Formula	Space group	Case	Method	Remark	Total spin magnetic moment of the cell [μ_B]	Highest spin moment of any atom [μ_B]
CdZn7O8	Pmm2, #25	nitrogen-for-oxygen substitution (site 1 of 5), 1 of 16 replaced	PBEsol	doubtful	0.233	0.090
Te4O9	R-3, #148	zirconium-for-tellurium substitution (6-fold site), 1 of 8 replaced	LDA	doubtful: the moment doesn't fit the electron count, so bands are partly filled on this k-mesh	1.407	0.067
monoclinic LaTaO4	P21/c	Ba substituting for La, 1 in 4	PBEsol	-	1	0.138
isokite (CaMgPO4F)	-	neutral calcium vacancy, 32-atom simulation cell	r2SCAN	-	2	0.301
monazite lanthanum(III) phosphate	-	neutral hydrogen interstitial, 24-atom simulation cell	r2SCAN	-	1	0.090
Ba2LaRuO6	P-1, #2	cesium-for-barium substitution, 1 of 6 replaced	AM05	not the ground state	7.968	1.748
zinc tungsten oxide	P2/c, #13	silicon-for-zinc substitution, 1 of 4 replaced	MS0	-	2	0.678
K2AgCoH6	P-3m1	neutral K vacancy, 30-atom cell	PBEsol	-	1	0.290
LiAlSi2O6	C222, #21	germanium-for-aluminum substitution, 1 of 4 replaced	PBEsol	-	1	0.279
NaCl-type baria	-	germanium-for-oxygen substitution, 1 of 27 replaced	PBEsol	-	2	0.941
Pb2Bi2S3Po2	P-3m1, #164	neutral interstitial polonium, 36-atom simulation cell	LDA	doubtful	0.424	0.167
RaFeTeO6	P312, #149	neutral fluorine interstitial, 27-atom simulation cell	r2SCAN+rVV10	-	7	1.999